When a Si atom (in SiH2; bonded to 2 H, and to 2 O of the surface) of the adsorbed product of the step SiH3* → SiH2* + H* (earlier: SiH3(NiPr2) dissociates at its bond to NiPr2) on clean (101) face of TiO2 in the anatase structure (areal coverage of 0.86 per square nanometer) is calculated with r²SCAN ΔSCF on r²SCAN+rVV10 geometries (remark: not checked against measurements; the product may have lower forms), the core-level Si 2p3/2 binding-energy shift (relative to Si bonded to 3 H and N in gaseous SiH3(NiPr2)) is 0.59 eV, the initial-state part of the Si 2p3/2 shift (relative to Si bonded to 3 H and N in gaseous SiH3(NiPr2)) is 1.95 eV and the final-state (screening) part of the Si 2p3/2 shift (relative to Si bonded to 3 H and N in gaseous SiH3(NiPr2)) is -1.36 eV.